At the PBE+D3(BJ) level, a sheet of NbSSe (space group P-3m1) (2 layers) shows a WF of 5.60 eV.
According to PBEsol, a neutral $\mathrm{V_{O}}$ center (3-fold site) in monoclinic InCu$_{7}$O$_{4}$ (space group C2/m) (supercell size: 24 atoms, reference: pure elements) has an E$_{form}$ of 2.24 eV.
At the PBE level, orthorhombic ordered PbS$_{0.6}$Se$_{0.4}$ (space group Imm2) shows a cell length a of 4.303 Å, a b lattice parameter of 21.54 Å, a c lattice constant of 6.112 Å, a density ρ of 7.562 g/cm3, a mean nearest-neighbour (NN) spacing of 2.978 Å and a shortest interatomic distance of 2.943 Å.
According to PBEsol, monoclinic TiTaO$_{4}$ (space group P2$_{1}$/c) (remark: doubtful: it includes the strain energy of another functional's geometry) has an E$_{f}$ of -2.99 eV per atom.
According to PBEsol, 4H-Ge (10$\bar{1}$0) (10.4-Å-thick slab passivated with hydrogen) has an ionisation energy of 4.33 eV.
According to rSCAN, a $\mathrm{C_{N}}$ center (site 2 of 2) in β-Si$_{3}$N$_{4}$ (with 12.5% carbon) (remark: doubtful) has a net spin magnetic moment per cell of 0.111 Bohr magnetons and a maximum spin magnetic moment on a single atom of 0.056 Bohr magnetons.
At the r²SCAN level, a nanosheet of W$_{3}$SeS$_{5}$ (remark: doubtful: the cell and its end members may not have kept one structure) shows a mixing energy relative to isostructural WS$_{2}$ and WSe$_{2}$ sheets of 0.363 meV per atom.
According to PBEsol, orthorhombic ordered Sn$_{0.25}$Si$_{0.25}$Ge$_{0.5}$ (100) (space group Pmn2$_{1}$) (8.2-Å-thick slab passivated with hydrogen) has a surface formation energy with respect to the bulk and H$_{2}$ molecules of 0.292 J m-2.